Calculated properties

crystal, case, method, remark, adsorption energy (negative if bound) [eV]
benzaldehyde adsorbed on α-cristobalite SiO2(101) with 4.9 single silanols per nm², "adsorbed without dissociation, 0.61/nm²", HSE06-D3//r2SCAN+rVV10, the same calculation in r2SCAN+rVV10 missed its lab check, -0.92
"GeH4 adsorbate on a hydroxylated monoclinic HfO2(-111) surface with terminal and bridging OH coverages of 2.3 and 2.3 per nm², respectively", "adsorbed without dissociation, 0.76/nm²", ωB97M-V//r2SCAN+rVV10, not checked against measurements, -0.50
"Hf(NEt2)4 adsorbed on hydroxylated α-Al2O3(0001), with 15.3 bridging OH per nm²", "adsorbed without dissociation, 0.73/nm²", r2SCAN+rVV10, not checked against measurements, -1.26